Simulation summary

* rubidium (space group Im-3m): GGA-PBE crystal density 1.560 g/cm³, average nearest-neighbor distance ⟨dNN⟩ 4.907 Å, unit-cell parameter a 5.666 Å, minimum nearest-neighbour distance for Rb 4.907 Å; vs experiment: density 1.53 g/cm³ (cubic), a = 5.59 Å (bcc)
* BaSrTa2O6 (space group P4/mmm): GGA-PBEsol density of states at the Fermi level 0.236 states/eV per atom
* PtNiSi2 (space group Pmc21), -1.5% (100) biaxial strain: GGA-PBE unit-cell parameter a 3.532 Å, length of lattice vector b 5.774 Å, lattice parameter c 5.328 Å, crystal density 9.473 g/cm³, average nearest-neighbor distance ⟨dNN⟩ 2.328 Å, shortest Si–X distance (X in the first shell) 2.305 Å
* NbIrAl2 (space group I-4m2): GGA-PBE electronic density of states near the Fermi level (within about 0.2 eV) 0.640 states/eV per atom, average band velocity magnitude at EF 3.277 10⁵ m/s
* OsPAs (space group Pmn21): GGA-PBE volume per atom 16 Å3/atom
* CsAuBr2Cl (space group Cm): HSE06@PBE (remark: doubtful: the step to a band edge, which was taken from another method's bands, may not hold here) theoretical direct band gap 0.697 eV
* HfTa2WC4 (space group R3m), -1% (0001) biaxial strain: r²SCAN unit-cell parameter a 3.131 Å, lattice parameter c 62.52 Å, crystal density 14.50 g/cm³, average nearest-neighbor distance ⟨dNN⟩ 2.215 Å, shortest C–X distance (X in the first shell) 2.186 Å, maximum distance from C to its first-shell neighbors 2.271 Å
* PZT 50/50 (space group I4mm): MACE-MPA-0 (machine-learned potential) volume per atom 14 Å3/atom